* cubic Ar2NaSbF6 (Fm-3m, #225): r2SCAN net magnetic moment μ 0.00 μB per atom
* monoclinic vanadium bromide VBr3 (C2/m, #12): r²SCAN+U enthalpy of formation -1.05 eV/atom [experiment: VBr3 (R-3): formation enthalpy -433.5 kJ/mol (298 K)]
* tetragonal barium rhodium oxide Ba2RhO4 (I4/mmm, #139): r2SCAN (remark: the magnetic order is undecided) largest atom-resolved magnetic moment 0.56 μ_B, saturation magnetization 0.12 T, unsigned degree of spin polarisation at EF 84 %, energy of the lowest non-ferromagnetic order relative to the ferromagnetic state 1 meV per magnetic atom
* rhombohedral intermetallic Mg2Rh4Sn3 (R-3m, #166): r2SCAN mean atomic volume 17.1 A^3/atom